Q: What does r²SCAN+rVV10 give for Rb₃Ag₂RhCl₉ (#164)?
A: The states at the Fermi level per eV per atom of its element (Ag 4d) is 0.49, the states at the Fermi level per eV per atom of its element (Rh 4d) is 0.14 and the states at the Fermi level per eV per atom of its element (Cl 3p) is 0.18.

Task: estimate the r²SCAN result for Gd3RuO7 (Cmcm).
Answer: electron density of states mass 8.2 m_e, effective density of conduction states at 300 K 5.9e+20 per cm³, distance to the next conduction band of its spin 0.05 eV, hole mass 3.2 m_e, hole density of states mass 4.1 m_e and effective density of valence states at 300 K 2.1e+20 per cm³